DFT results

| formula | space group | system | method | remark | result |
|---|---|---|---|---|---|
| Ca3SbAs | Pmmn | - | r²SCAN+rVV10 | - | calculated Eg 1.0 eV |
| tetragonal Zr4CN | I41md, tetragonal | (100) surface | r2SCAN | - | WF 3.3 eV |
| tetragonal magnesium gallate (MgGa2O4) | P4122, tetragonal | (210) surface | r2SCAN | - | surface energy σ 1.6 J m⁻² |
| Ti7Ta(CO3)16 | P-1 | - | r2SCAN | the magnetic order is undecided | maximum on-site magnetic moment 0.11 Bohr magnetons; saturation magnetic polarisation Js 0.01 T; unsigned degree of spin polarisation at EF 70 % |
| CsCl-type IrAl | - | (221) surface | PBEsol | - | WF 4.8 eV |
| tetragonal Ta5Mo4 | I4/mmm, tetragonal | - | r2SCAN | - | bulk elastic modulus 233 GPa |
| Ag2BeSnS4 | I-4 | - | r²SCAN+rVV10 | - | density ρ 4.68 g/cm^3; ΔE vs. competing phases 17 meV atom⁻¹; E_coh 3.77 eV per atom |
| triclinic NaCu7Ga8O16 | P1, triclinic | (100) surface | r2SCAN | - | surface energy σ 0.9 J m⁻² |
| monoclinic Ti5MoN6 | C2/m, monoclinic | - | PBEsol | - | bulk elastic modulus 313 GPa |
| trigonal AlSiCN | P3m1, trigonal | - | the study of doping limits (r²SCAN, against HSE06's band edges) | - | n-type Fermi-level pinning position below the conduction band edge 0.73 eV; EF − EV at the p-type doping limit 0.70 eV; larger of the doping-limit offsets EC − E_lim(n) and E_lim(p) − EV 0.73 eV |
| monoclinic Ba2SiSe4 | P21/m, monoclinic | - | r²SCAN+rVV10 | - | volume 30 A^3/atom |
| orthorhombic Zr3SiN | Cmcm, orthorhombic | - | r²SCAN+rVV10 | - | magnetic moment 0.0 μB/atom |
| monoclinic Ag2CdSiSe2S2 | Pc, monoclinic | - | HSE06 | - | calculated Eg 2.1 eV |
| LaAgOTe | P4/nmm | - | HSE06 | - | calculated Eg 2.5 eV |
| hexagonal HfRe2 | P63/mmc, hexagonal | (11-20) surface | r2SCAN | - | surface energy σ 3.1 J m⁻² |
| orthorhombic AuGeTe | Pmn21, orthorhombic | - | r²SCAN+rVV10 | - | volume 26 A^3/atom |